Computed values

With PBEsol+D3(BJ), we obtain for Sb2SSeI2 in Pmn21, #31 (remark: doubtful: it includes the strain energy of another functional's geometry) a formation energy of -0.6 eV per atom.
With PET-OMAD-S (machine-learned potential), we obtain for AlScY6N8 in C2/m, #12 a formation energy of -1.7 eV per atom.
With PBE, we obtain for In4GaAs2Sb3 in I-4m2 a formation energy of -0.1 eV per atom.
Calculations on Al4PAs3 in R3m, #160 with LDA yield a formation energy of -0.5 eV per atom.
Calculations on NiCu5Ti4 in P4/mmm, #123 with LDA (remark: doubtful: it includes the strain energy of another functional's geometry) yield a formation energy of 0.0 eV per atom.
With PBE, we obtain for Zr2BiKO6 in P4/mmm, #123 (remark: doubtful: it includes the strain energy of another functional's geometry) a formation energy of -2.5 eV per atom.
With LDA, we obtain for Zr2LaNaO6 in Pmma, #51 (Pmma ordering, 33% unlike pairs) (remark: doubtful: it includes the strain energy of another functional's geometry) a formation energy of -3.5 eV per atom.
With PBEsol+D3(BJ), we obtain for lithium zinc germanate in C2/m, #12 a formation energy of -1.9 eV per atom.
With r2SCAN, we obtain for Sr2MgTeO6 in P4/mmm, #123 a formation energy of -2.3 eV per atom.
With vdW-DF2, we obtain for WSeTe in P-6m2, #187 a formation energy of -0.1 eV per atom.
With MACE-MPA-0 (machine-learned potential), we obtain for Sn2Si3C5 in Cm, #8 a formation energy of 0.2 eV per atom.
With PBE, we obtain for PtBaGe in P-6m2, #187 a formation energy of -0.7 eV per atom.
Calculations on AgLiCl2 in P4/mmm, #123 with PBE yield a formation energy of -1.1 eV per atom.
Calculations on TaZrC2 in R-3m, #166 with PBE (remark: doubtful: it includes the strain energy of another functional's geometry) yield a formation energy of -0.8 eV per atom.
Calculations on Ba2SrCr2O7 in I4/mmm with PBE+U yield a formation energy of -2.7 eV per atom.
Calculations on GeBiSbTe4 in R3m with rev-vdW-DF2 yield a formation energy of -0.2 eV per atom.